r²SCAN+rVV10 run on amorphous GeSe, reaction Ge-Ge + H2S → Ge-SH + H-Ge of one molecule with one Ge-Ge bond, at one 2.72 Å bond picked as typical, with the attacked Ge bonded to 2 Se and 1 Ge, and the leaving Ge to 2 Se and 2 Ge at angles of 114°, 115° and 127° to the bond, in the product (remark: a learned potential made the glass; other bonds change too) finished: separation between the attacked Ge and the departing Ge = 3.32 angstrom, d(Ge–S) between the attacked atom and the S from the molecule = 2.53 angstrom, distance between the S of the molecule and the transferred H = 2.41 angstrom, distance between the leaving-group germanium and the transferring hydrogen = 1.54 angstrom